Simulation summary

crystal, space group, system, functional, calculated bandgap [eV]
tetragonal palladium gold antimonide PdAuSb4, "P4/mmm, No. 123", -, hybrid DFT (HSE06), 0.00
Zr3NbGa2C2, P3m1, "(11-20) surface, 4.9 Å film", hybrid DFT (HSE06), 0.00
orthorhombic scandium hafnium palladium germanide Sc2HfPd3Ge3, "Amm2, No. 38", "(110) slab, 5.5 Å film", hybrid DFT (HSE06), 0.00
orthorhombic intermetallic Ti5ReMo2, "Pmm2, No. 25", -, hybrid DFT (HSE06), 0.00
monoclinic iridium bismuth antimonide IrBiSb, "P21/c, No. 14", -, hybrid DFT (HSE06), 0.23
cubic hafnium monosilicide (HfSi), "Fm-3m, No. 225", -, sX-LDA, 0.00
SrHOI, Pnma, "(010) surface, 6.3 Å film", r2SCAN+D3(BJ), 3.77
hexagonal intermetallic Sc2Co3Al, "P63/mmc, No. 194", "(10-10) slab, 13.0 Å film", DFT (r2SCAN), 0.00
orthorhombic intermetallic Ni2AgCu5, "Pmm2, No. 25", "(110) slab, 6.2 Å film", DFT (PBEsol), 0.00
monoclinic F2 O4 Pb2 S1, "C2/c, No. 15", "(001) slab, 8.2 Å film", hybrid DFT (HSE06), 5.31
orthorhombic copper carbodiimide (CuCN2), "Cmcm, No. 63", "(100) slab, 4.5 Å film", MS0, 0.00
tetragonal zirconium gallium selenide ZrGaSe, "P4/nmm, No. 129", "(100) slab, 9.1 Å film", r2SCAN+rVV10, 0.00
rhombohedral intermetallic Co3Pd2Ni3, "R3m, No. 160", -, DFT (PBEsol), 0.00
LuIrSn, P-62m, "(10-10) surface, 19.3 Å film", BEEF-vdW, 0.00
orthorhombic intermetallic Ca3Sn5, "Cmcm, No. 63", -, HISS, 0.00
zircon-type ScAsO4, I41/amd, "(110) surface, 7.1 Å film", DFT (PBEsol), 3.18
tetragonal intermetallic HfZrMoZn, "P4mm, No. 99", -, hybrid DFT (HSE06), 0.00
orthorhombic intermetallic PtAl3InGa, "I212121, No. 24", -, DFT (r2SCAN), 0.00
monoclinic As5 Sb3 Se12, "Pm, No. 6", -, DD-RSH-CAM, 0.84
rhombohedral S2 Sb2 Te1, "R3m, No. 160", -, HISS, 1.12
Y3ScAg2, P4/mmm, "(101) surface, 13.6 Å film", HSEsol, 0.00
orthorhombic lead(IV) sulfide (PbS2), "Pnnm, No. 58", "(001) slab, 10.9 Å film", HISS, 1.06
gallium (Ga), -, "(010) film, about 12 Å thick, with In for the outermost Ga", DFT (r2SCAN), 0.00
hexagonal hafnium zinc aluminum nitride Hf4ZnAlN2, "P-6m2, No. 187", "(11-20) slab, 6.4 Å film", hybrid DFT (HSE06), 0.00
orthorhombic intermetallic Ca2YAu3, "Cmmm, No. 65", "(010) slab, 22.8 Å film", v2-sregTM, 0.00
Co8N, Fm-3m, "(111) surface, 16.4 Å film", hybrid DFT (HSE06), 0.00
orthorhombic As2 Ga3 Sb1, "Cmc21, No. 36", -, HISS+SOC, 0.94
tetragonal intermetallic Mg5Zn4Al4, "I4/m, No. 87", "(101) slab, 3.8 Å film", hybrid DFT (HSE06), 0.00
orthorhombic titanium vanadium silicide Ti2VSi3, "Amm2, No. 38", "(010) slab, 5.6 Å film", hybrid DFT (HSE06), 0.00
tetragonal intermetallic Fe3Al4, "I4/mmm, No. 139", "(100) slab, 5.9 Å film", HISS, 0.00
BaV2O6, C2/m, -, HISS, 5.19
RuAsTe, P21/c, "(001) surface, 5.9 Å film", optB88-vdW, 0.00